DFT results

Task: estimate the DFT-HSE06 result for a Si dangling bond (backed by three Si) near the interface of HfSiO4 on Si(001) (0.6 Å into the Si from interface 1, the upper (001) face of Si against HfSiO4, total charge 0, reaction: Si• + HF → Si-F + H) (remark: one path at one site in one model; the released atom ends up bonded, not free; not checked against measurements).
Answer: ΔE_IS vs. DB⁰ + HF(g) -0.30 eV, final-state energy relative to the isolated neutral dangling bond and gas-phase HF 0.51 eV and reaction energy for infinitely separated reactants and products 0.48 eV

Task: estimate the RPBE result for a Si dangling bond (backed by three Si, a centre of the Pb family) near the interface of SiO2 on Si(110) (0.7 Å into the Si from interface 2, total charge 0, reaction: Si• + HF → Si-F + H) (remark: one path at one site in one model; the released atom ends up bonded, not free; an end point may not be fully relaxed; the path dips below its start; not checked against measurements).
Answer: ΔE_IS vs. DB⁰ + HF(g) 0.88 eV

Q: What does RPBE give for a C dangling bond (backed by three Si) near the interface of SiO2 on the polar faces of 4H-SiC (0.8 Å into the 4H-SiC from interface 2, the C face, (000-1), of 4H-SiC against SiO2, total charge 0, reaction: C• + HF → C-F + H) (remark: one path at one site in one model; not checked against measurements)?
A: The ΔE_IS vs. DB⁰ + HF(g) is 0.78 eV, the energy of the transition state with respect to the neutral dangling bond plus free HF is 3.34 eV, the final-state energy relative to the isolated neutral dangling bond and gas-phase HF is 2.58 eV and the reaction energy for infinitely separated reactants and products is 2.37 eV.